[DFT (PBEsol)] SnMg₂SiN₄ [I4̄2m], ε_[001] = -0.5%, uniaxial: calculated VBM–CBM gap = 1.32 eV
[HSEsol] AlGa₃NAs₃ [Pmm2]: calculated VBM–CBM gap = 0.59 eV
[HSE06+D3] LuYCl₂Br₄ [C2]: calculated VBM–CBM gap = 5.39 eV
[HSE06+D3(BJ)] C14H4S12 [P-1]: calculated VBM–CBM gap = 1.99 eV
[LDA (VWN)] IrB2 [Pmmn], at 20 GPa: calculated VBM–CBM gap = 0.00 eV
[HSE06 hybrid DFT] BaSr2MgSb2O [I4mm]: calculated VBM–CBM gap = 1.40 eV
[HSE06 hybrid DFT] Ti₃MgN [Pm3̄m]: calculated VBM–CBM gap = 0.00 eV
[HSEsol] Pt4PdNi5 [P4/mmm]: calculated VBM–CBM gap = 0.00 eV